PET-MAD-S 1.6 (machine-learned potential) predicts that AtBa2O6Rb (R-3, no. 148) has a frequency of the lowest Γ-point optical mode (negative values denote imaginary frequencies) of 62.21 cm⁻¹. DFT (r2SCAN) predicts that B2CaO6Si (R-3, no. 148) (biaxially strained by +2% in the (11-20) plane, cell otherwise fixed) has a static k value of 9. DFT (r2SCAN) gives AgLi2NaO4Zr (Cm, no. 8) (remark: doubtful: the cell and its end members may not have kept one structure) a mixing energy relative to Na2Li2ZrO4 and Ag2Li2ZrO4 in the C2/m structure of 2.531 meV atom⁻¹. DFT (PBEsol) gives C2SiTi2W (P63mc, no. 186) an intrinsic resistivity at 300 K of 27 micro-ohm cm. DFT (PBEsol) predicts that GaAl2Sb3 (Imm2) (remark: doubtful) has a static k value of 15. TM gives Pd3W (I4/mmm, no. 139) (+1% [110] uniaxial strain) an atomic volume of 15 Å³/atom. r²SCAN+rVV10 gives Hf2S3Se (Pm, no. 6) a theoretical density of 6.362 g/cc, an average nearest-neighbor distance of 2.560 Å, a cell parameter a of 5.989 Å, a lattice constant b of 3.660 Å, a c-axis lattice parameter of 6.336 Å and an angle between the a and c axes of the conventional cell of 90.12 degrees. evGW@r²SCAN gives Be3HgS2Se2 (Cmm2, no. 35) a calculated VBM–CBM gap of 3.3 eV. SOGGA predicts that Ti3MoNi2 (P4/mmm) has a density of states within about 0.4 eV of the Fermi energy of 1.073 states/eV per atom. PET-OMat-S (machine-learned potential) predicts that HgAl2Se4 (P-42m) (remark: without LO-TO splitting) has a highest phonon wavenumber at q = 0 (without LO–TO splitting) of 380 cm⁻¹. DD-RSH-CAM gives LaLuNb2O8 (I-4, no. 82) (in the LaScNb2O8 lattice) a calculated minimum vertical band gap of 6.984 eV. BLYP gives LaSe2 (Immm, no. 71) (ε_biax = +2.25% in the (010) plane) an E(ε) − E(0) of 6.705 meV atom⁻¹ and a mean biaxial stress (tension positive) of 1.430 GPa. DFT (r2SCAN) predicts that CuInPt2 (I4/mmm, no. 139) has a density of states within about 0.2 eV of the Fermi energy of 0.268 states/eV per atom, a Fermi velocity averaged over the Fermi surface of 10.02 10⁵ m/s, an isotropically averaged Drude plasma energy of 7.086 eV, an unscreened plasma energy in the basal plane of 6.373 eV, a ħω_p,c of 8.332 eV and a ρ × λ (directional average) of 10.56 10⁻¹⁶ Ω m². DFT (r2SCAN) gives PtSiZn2 (P63/mmc, no. 194) (in the PtZn2Al lattice) an intrinsic resistivity at 300 K of 22 micro-ohm cm. BLYP+SOC predicts that BaCl4Fr2 (I4/mmm, no. 139) (in the Fr2PbCl4 lattice) has a frequency of the lowest Γ-point optical mode (negative values denote imaginary frequencies) of -26.72 cm⁻¹. DFT (r2SCAN) predicts that Zn6SeTe5 (Pmm2) has an atomic volume of 28 Å³/atom. revTPSS predicts that LaPd2Sb (R-3m, no. 166) has a ΔE_f of -0.9 eV atom⁻¹. MACE-MPA-0 (machine-learned potential) gives PbSiSn2 (I-42d, no. 122) (under uniaxial strain of +2% in the [110] direction, other dimensions fixed) a frequency of the lowest Γ-point optical mode (negative values denote imaginary frequencies) of 26.53 cm⁻¹. SevenNet-l3i5 (machine-learned potential) gives H6IrLiSr (F-43m, no. 216) an atomic volume of 11 Å³/atom. DFT (r2SCAN) predicts that AsCuSSi (R3m, no. 160) has a ΔE_f of -0.4 eV atom⁻¹. hybrid DFT (HSE06) gives Cu2GeMgSe4 (I-42m, no. 121) a ΔE_f of -0.6 eV atom⁻¹. PET-OMAD-S+D3(BJ) (machine-learned potential) gives CsNa2RbS2 (P4mm, no. 99) (remark: without LO-TO splitting) a highest phonon wavenumber at q = 0 (without LO–TO splitting) of 234 cm⁻¹. DFT (PBEsol) predicts that AlB4N5 (I-4m2, no. 119) (ε_biax = -2.25% in the (001) plane) has a static k value of 9. DFT (PBEsol) gives Cs2PdSe2 (Immm, no. 71) a harmonic average of the effective mass of holes over crystal directions of 1.014 m₀, a Hill-averaged shear modulus G_H of 11.04 GPa, a Young's modulus (Voigt–Reuss–Hill average) of 29.38 GPa, a Hill-averaged Poisson ratio of 0.331 and an aggregate compressional wave velocity V_P of 2.778 km s⁻¹.